Simulation summary

## pristine Mo(110), ordered monolayer of the amine C10H6F17N (R-NH2 → RNH2*, R = 1H,1H,2H,2H-perfluorodecyl), 1-molecule cell, 3.58 molecules/nm²
rev-vdW-DF2 results
no. of gauche bonds in tails: 0 per cell
average number of molecule–surface bonds: 1 per molecule
adsorbate–substrate bond distance r(N–Mo): 2.32 angstrom

## bare Cu(111), ordered monolayer of the thiol C4H10S (R-SH → RS* + ½ H2, R = butyl), 4.55 molecules per nm², 1 per cell
rev-vdW-DF2 results
remark: without the metal adatoms that real thiolates bind
no. of gauche bonds in tails: 0 per cell
average number of molecule–surface bonds: 3 per molecule
mean S_ads–Cu_surf bond length: 2.47 angstrom

## clean (0001) facet of α-phase Al₂O₃, ordered monolayer of the phosphonic acid C11H25O4P (R-PO(OH)2 → RPO3H* + H*, R = 11-hydroxyundecyl, H* on a surface anion), 1-molecule cell, 2.56 molecules/nm²
rev-vdW-DF2 results
remark: protons moved, so the layer isn't quite the equation's product; includes a rearrangement of the surface
no. of gauche bonds in tails: 0 per cell
average number of molecule–surface bonds: 3 per molecule
mean O_ads–Al_surf bond length: 1.82 angstrom